Simulation summary

According to optPBE-vdW, RbK3O2 (P-4m2) has a volume of 23.5 Å³ per atom.
According to DFT-HSE06, InAl4Sb3As2 (R3m) has a volume of 27.8 Å³ per atom.
At the DFT-r2SCAN level, Ta2Nb3N5 (P-6m2) shows a volume of 10.8 Å³ per atom.
At the DFT-PBEsol level, CaSnS2 (P4/mmm) (under biaxial strain of -1.5% in the (001) plane) shows a volume of 22.5 Å³ per atom.
According to DFT-PBEsol, Cd2Hg2SeS2Te (Pm) (+1% [010] uniaxial strain) has a volume of 28.1 Å³ per atom.
At the PET-MAD-S 1.6 (machine-learned potential) level, CaMg5Se6 (C2/m) (pressure: 8 GPa) shows a volume of 19.3 Å³ per atom.
At the DFT-HSE06 level, Co2ZrGe2 (I4/mmm) shows a volume of 14.2 Å³ per atom.
At the DFT-PBEsol level, YPt3P (P4mm) (under biaxial strain of -2% in the (001) plane) shows a volume of 16.6 Å³ per atom.
At the DFT-PBEsol level, K3MgCuBiO6 (C2) shows a volume of 13.6 Å³ per atom.
According to r²SCAN+SOC, BaSrMo2O8 (Pm) (+0.8% biaxial strain in the (100) plane) has a volume of 16.5 Å³ per atom.
At the PET-OMAD-S (machine-learned potential) level, GaAlN2 (P3m1) (pressure: 12 GPa) shows a volume of 10.3 Å³ per atom.
According to AM05, MnIn (P4/mmm) has a volume of 16.7 Å³ per atom.
According to optB88-vdW, MoW2N6 (C222) has a volume of 21.0 Å³ per atom.
According to DFT-PBEsol, CuGePO (R3m) has a volume of 15.5 Å³ per atom.
According to r²SCAN+SOC, Mg2ScAu (P4mm) has a volume of 20.4 Å³ per atom.
According to PET-MAD-S 1.6+D3(BJ) (machine-learned potential), B4PAsSb2 (Amm2) (under biaxial strain of +0.75% in the (010) plane) has a volume of 15.2 Å³ per atom.
At the DFT-PBEsol level, Ba2InAsO6 (Fm-3m) shows a volume of 13.0 Å³ per atom.
According to PET-OMat-S (machine-learned potential), Al3PO7 (R3m) has a volume of 10.4 Å³ per atom.
At the DFT-r2SCAN level, SrS4 (strontium tetrasulfide) (P2/m) shows a volume of 25.1 Å³ per atom.
At the r²SCAN+SOC level, Al4Sb3Se (Pmm2) shows a volume of 22.6 Å³ per atom.
According to MACE-MPA-0 (machine-learned potential), PbHg4Se5 (Imm2) has a volume of 32.9 Å³ per atom.
At the PET-MAD-S 1.6 (machine-learned potential) level, MgCdZn2 (I4/mmm) shows a volume of 17.5 Å³ per atom.
According to DFT-PBEsol, Sr2Fe2OS2Cl2 (I4/mmm) (+1% uniaxial strain along [001]) has a volume of 18.6 Å³ per atom.
According to DFT-r2SCAN, Ta3NbW2C3 (P3m1) has a volume of 13.4 Å³ per atom.